Compound	Space group	Case	Functional	Remark	Result	expt.
Cs2Pt2NiSe4	Fmmm	neutral Cs vacancy, 36-atom cell, from the pure elements	HSE06	doubtful: it includes the strain energy of another functional's geometry	formation energy E_f 2.9 eV	-
triclinic BiO₄Ta	-	-	r2SCAN+rVV10	-	formation enthalpy -2.5 eV/atom	-
AlIr₂SbTa₂	I4̄2d	-	PBEsol	-	Debye characteristic temperature from elastic data 314.7 K	-
Ta5NbN3	R3	-	r2SCAN	-	electronic density of states near the Fermi level (within about 0.4 eV) 0.408 states/eV per atom	-
Se₂Ta₅	I4/mmm	ultrathin sheet, 1 layer	r2SCAN+D3(BJ)	-	average distance from each atom to its closest neighbor 2.758 angstrom; vertical height h between the lowest and highest atoms 8.923 angstrom; a-axis lattice constant 3.354 angstrom	-
Ba₂Sn₄TlZn₃	P4̄m2	-	r2SCAN	-	atomic volume 27 Å^3/atom	-
CrMoPt₆	P6̄m2	-	MACE-MPA-0 (machine-learned potential)	-	atomic volume 15 Å^3/atom	-
InMg₂N	P6₃/mmc	(112̄0) surface plane, 4.8 Å film	r2SCAN	-	electronic density of states near the Fermi level (within about 0.2 eV) 0.468 states/eV per atom	-
LaAuSi	P-6m2	(11-20) surface, 4.3 Å film	PBEsol	-	electron work function 3.7 eV	-
BaOs4Sb12	Im-3	neutral Sb-on-Os antisite, 34-atom cell	BEEF-vdW	-	electronic density of states near the Fermi level (within about 0.4 eV) 0.278 states/eV per atom	-
Ti2Ir2NiCuAl2	P-4m2	neutral Ni-on-Al antisite, 32-atom cell, from the pure elements	r2SCAN	-	formation energy E_f 1.8 eV	-
CdInSbSe	R3m	(112̄0) surface plane, 13.4 Å film	PBEsol	-	theoretical band gap 0.7 eV	-
ordered Ge₁.₅Si₅.₅C	P1	B substituting for C (next to 4 Si), 1 in 4	PBEsol	-	electronic density of states near the Fermi level (within about 0.4 eV) 0.115 states/eV per atom	-
S₄Te₂VZr₂	Cm	ultrathin sheet, 2 layers	r2SCAN	-	net magnetization 0.2 μ_B/atom	-
RuB2	Pmmn	Si substituting for Ru, 1 in 8	r2SCAN	-	ΔE_sub 3.1 eV	-
AgAu₃	I4/mmm	(100) surface plane, 6.1 Å film	PBEsol	-	theoretical band gap 0.0 eV	-
HfIrAl2	Cmcm	-	r2SCAN	-	electronic density of states near the Fermi level (within about 0.4 eV) 0.427 states/eV per atom	-
Ag₂AuPt	R3̄m	(112̄0) surface plane, 7.0 Å film	r2SCAN	-	electron work function 4.5 eV	-
AuBaIn₃	I4mm	(100) surface plane, 9.5 Å film	v2-sregTM	-	electronic density of states near the Fermi level (within about 0.2 eV) 0.625 states/eV per atom	-
Al₂CMo₃	P4₁32	-	r2SCAN	-	a-axis lattice constant 6.853 angstrom	a = 6.863 Å (β-Mn type, polycrystal)
CoNi₂Pt₃	C2/m	neutral Pt-on-Ni antisite defect (site 3 of 3), 36-atom cell	r2SCAN	doubtful: the cells may be in different spin or electronic states, so their differences needn't come from the stated change	electronic density of states near the Fermi level (within about 0.4 eV) 0.917 states/eV per atom; spin polarization P close to the Fermi level -55.75 %	-
CoMn₃Si₂V₂	R3m	(112̄0) surface plane, 5.9 Å film	r2SCAN	doubtful	theoretical band gap 0.0 eV	-
CoLaSi₃	I4mm	-	WC	-	electronic density of states near the Fermi level (within about 0.2 eV) 0.387 states/eV per atom	-
Mg2Y3Au3Zn	Amm2	(010) surface, 19.5 Å film	HSE06	doubtful: it includes the strain energy of another functional's geometry	surface energy per unit area 1.3 J/m²	-